| Formula | Symmetry | System | Theory | Near-Fermi-level density of states (DOS, window half-width ≈ 0.4 eV) [states/eV per atom] |
|---|---|---|---|---|
| Al3CuAg2 | P3m1, No. 156 | neutral copper-on-aluminum antisite (CuAl) (next to 3 Ag and 9 Al), 24-site supercell | DFT-PBE | 0.321 |
| BC8 germanium | - | - | DFT (LDA) | 0.191 |
| rock salt tin antimonide | Fm-3m, No. 225 | - | optB88-vdW | 0.479 |
| CuBaP | P63/mmc, No. 194 | - | DFT-PBE | 0.201 |